First-principles data

formula	space group	case	functional	remark	result
CO-precovered Rh(111) (6.0 CO per nm²) with adsorbed CH3OH	-	lateral cell area: 1.01 nm²	RPBE//rev-vdW-DF2	the same calculation in rev-vdW-DF2 missed its lab check on clean surfaces	adsorption energy (negative if bound) -0.24 eV; change in adsorption energy from the clean surface (positive if weaker) -0.21 eV
reaction SiN(CH3)2* → N(CH3)2* + Si* on Si-terminated tetragonal MoSi2(112)	-	-	harmonic transition-state theory on rev-vdW-DF2	this method missed its lab check on barriers; no saddle, as the path falls straight to the products	log10 of the backward rate constant in s⁻¹ (300 °C, per site at unit coverages) 7.8
B2 CuSc	#221	-	PBEsol + Boltzmann transport	the same calculation in r2SCAN missed its lab check	phonon-limited resistivity at 295 K 21.2 μΩ cm; phonon-limited resistivity at 373 K 27.1 μΩ cm; phonon-limited resistivity at 673 K 49.3 μΩ cm
an extra Ru atom in amorphous Ta2O5	-	charge +2, mean over cells' lowest sites	r²SCAN	this method missed its lab check; a learned potential made the glass	distance from Ru to its nearest atom 2.03 Å
O2 on the mono-H-terminated diamond(100)-(2×1) surface, one H per dimer atom	-	not dissociated, surface concentration 0.99E14 cm-2	r2SCAN+rVV10	-	shortest nonbonded distance from adsorbate O to surface H 2.72 Å; largest change in O-O bond length on adsorption 0.002 Å
the reaction Ir(CH3NC(CH3)NCH2)* → Ir* + CH3NC(CH3)NCH2* on Al/Ir-terminated IrAl(110)	-	-	harmonic transition-state theory on optB88-vdW//rev-vdW-DF2	the same calculation in rev-vdW-DF2 missed its lab check on barriers; the barrier may be too low, as DFT didn't follow the whole path	log10 of the forward rate constant in s⁻¹ (200 °C) 3.5; log10 of the forward rate constant in s⁻¹ (300 °C) 5.2; log10 of the forward rate constant in s⁻¹ (400 °C) 6.4; log10 of the backward rate constant in s⁻¹ (300 °C, per site at unit coverages) 4.6
gaseous SnMe3(NHtBu)⁻	-	doublet, anion of: (tert-butylamido)trimethyltin	ωB97X-D3(BJ)	the ion is at best metastable	largest C-Sn-N angle 169 degrees
adsorbed Si2H6 on Si-terminated CoSi2(111)	-	-	optB88-vdW//rev-vdW-DF2	the same calculation in rev-vdW-DF2 missed its lab check; an adsorbed state has a lower form, perhaps behind a barrier	adsorption energy (negative if bound) -0.43 eV; formation energy (against SiH4(g) and H2(g)) -0.29 eV
the aqueous cleavage of the Si-O bond of Si(OH)F2-OSiH3 (a cluster model of SiO2) by HF2⁻	-	3 further explicit waters, etchant at 1 mol/L, associative path	ωB97M-V/C-PCM//B3LYP-D4	this method missed its lab check	Gibbs energy barrier at 25 °C (largest rise from the reactants or any minimum reached first) 34.3 kJ/mol; log10 of the Eyring rate per bond in s⁻¹ (25 °C, 1 mol/L of etchant) 6.8
4H-SiC	P63mc	Mn on Si's site, 4H polytype, charge +1, spin 1, on the hexagonal site of Si, about C3v symmetry, nucleus: C with 4 Si at 1.88 to 1.89 Å, 3.62 Å from the atom with the most spin, mean of 3 alike	PBEsol on HSE06 geometries	may be spin-contaminated	isotropic ¹³C hyperfine coupling a 0.45 MHz; axial ¹³C hyperfine coupling b (A∥ = a + 2b) 0.56 MHz; net spin on the atom (in its Voronoi cell) 0.001 electrons
CH3NH2* → CH3NH* + H* step on the Si-terminated IrSi(011) slab (axes b < a < c)	-	-	optB88-vdW//rev-vdW-DF2	not checked against measurements	reaction energy (each species adsorbed separately) 0.09 eV
amorphous SiO2 with 4.1×10¹⁴ OH/cm²	-	reaction O-H* + Hf(OtBu)4 → O-Hf(OtBu)3* + tBuOH (Hf(OtBu)4 = tetrakis(tert-butoxo)hafnium) at a full inhibitor layer of acetic acid (bound by AcOH + OH* → C2H3O2* + H2O; 3.4 per nm²), slab cell with a surface area of 1.45 nm²	HSE06-D3(BJ)//r2SCAN+rVV10	not checked against measurements; an unconfirmed saddle; one patch of a glass that a learned potential made; the slab has a lower form	transition-state energy (relative to the separated reactants) -0.20 eV; activation barrier (from the adsorbed state) 0.98 eV
HN(CH3)2/Mo(110) adsorption system	-	-	optB88-vdW//rev-vdW-DF2	the same calculation in rev-vdW-DF2 missed its lab check on binding energies	harmonic free energy of adsorption at 10 Pa (200 °C) -0.07 eV; harmonic free energy of adsorption at 10 Pa (300 °C) 0.18 eV; harmonic free energy of adsorption at 10 Pa (400 °C) 0.43 eV
baddeleyite-type HfO2	-	Hf_i defect, charge +4, atom: O with 4 Hf at 1.97 to 2.26 Å, 2.0 Å from the defect	r2SCAN ΔSCF	such values missed their lab check	core-level O 1s binding-energy shift (relative to the same site in the perfect crystal) 1.85 eV; core-level O 1s binding-energy shift (relative to the mean over O's sites in the perfect crystal) 1.61 eV; initial-state part of the O 1s shift (relative to the same site in the perfect crystal) 1.89 eV; final-state (screening) part of the O 1s shift (relative to the same site in the perfect crystal) -0.04 eV
boron in place of an titanium atom in amorphous TiN	-	mean value over the sites sampled	PBEsol on r2SCAN geometries	not checked against measurements; a learned potential made the glass; sites were chosen for an easy hop of the host's atom	barrier to hop into a neighbouring Ti vacancy 0.92 eV
Al diffusion along the coincidence interface of Cu(111) with Ta-terminated WC-type TaN(0001)	-	coincidence-site match of 4:3 surface cells, θ = 30°, TaN strain -0.6%, -0.6%	RPBE	the same calculation in r2SCAN missed its lab check; an idealized interface; may depend on the cell's width	migration barrier of the Al interstitial or interstitialcy (along [-101]) 0.36 eV; migration barrier of the Al interstitial or interstitialcy (along [1-21]) 0.36 eV